At the DFT (PBEsol) level, the (001) surface of ZnSiO3 in C2/m (11.0 Å film) shows a γ_surf of 0.77 J/m2.

According to DFT (PBEsol), the body-centered cubic W (110) surface (film thickness 8.9 Å) has an average nearest-neighbor distance ⟨d_NN⟩ of 2.673 Å, a slab thickness d between the centres of the outermost atoms of 6.553 Å and a smallest interatomic separation of 2.673 Å.

According to MACE-MPA-0 (machine-learned potential), CdO2Zn in P4/mmm has a mean atomic volume of 12.1 A^3/atom.

At the DFT (PBE) level, PdPt3Se8 in R-3 (remark: doubtful: it includes the strain energy of another functional's geometry) shows a ΔH_mix relative to PdSe2 (Pa-3) and PtSe2 (Pa-3) of 2.175 meV atom⁻¹.

At the DFT (PBEsol) level, a neutral Sr monovacancy (V(Sr)) in tetragonal MoNiO6Sr2 (40-atom simulation cell, with respect to the elemental phases) shows a formation energy of 6.81 eV.

According to MACE-MPA-0 (machine-learned potential), N substituting for C (next to 3 Si and 1 Ta) in TaSiC2 in P3m1 (1 in 18) has a substitution energy E_sub of -1.07 eV.

At the DFT (PBEsol) level, a C-for-N substitution (C(N)) (site 1 of 3) in B3In2N5 in Imm2 (10% C substitution) (remark: doubtful) shows a total spin magnetic moment of the cell of 0.301 Bohr magnetons and a highest spin moment of any atom of 0.059 Bohr magnetons.

According to PBE+D3(BJ), a sheet of BiSb3Se3Te3 in Cm (1L) (remark: doubtful) has an electron affinity of 4.64 eV.

According to DFT (PBE), the GeSi5 (100) surface in Imm2 (slab thickness 7.7 Å, H-passivated) (remark: doubtful: it includes the strain energy of another functional's geometry) has an excess energy per unit surface area vs. the bulk and free H2 molecules of 0.166 J/m2.

At the r²SCAN+D3(BJ) level, AsIn2P in P3m1 shows a maximum phonon frequency at Γ (simulation cell) of 327.8 cm^-1.

According to DFT (PBEsol), the Co3MgO4 (100) surface in C2/m (film thickness 14.3 Å) (remark: not the ground state) has an average nearest-neighbor distance ⟨d_NN⟩ of 1.982 Å, a slab thickness d between the centres of the outermost atoms of 13.28 Å and a smallest interatomic separation of 1.812 Å.

At the revPBE+D3(BJ) level, a sheet of In2SSe in P3m1 (1L) (remark: doubtful) shows an electron affinity of 4.29 eV.

At the DFT (PBE) level, a neutral O vacancy (next to 2 Hf) in Ba2ZrHfO6 in P4/mmm (30-atom cell, from the pure elements) (remark: doubtful: it includes the strain energy of another functional's geometry) shows a formation energy of 6.77 eV.

According to DFT (PBE), the (101) surface of Co2B in I4/mcm (6.5 Å film) has a γ_surf of 2.69 J/m2.

According to PBE+D3(BJ), a C-for-N substitution (C(N)) (site 3 of 4) in GeN4Si2 in P21/m (1/16 substitution) has a total spin magnetic moment of the cell of 1 Bohr magnetons and a highest spin moment of any atom of 0.734 Bohr magnetons.

According to DFT (PBEsol), the (010) surface of Tl2BiSbSe4 in C2/m (10.5 Å film) has a work function of 4.37 eV.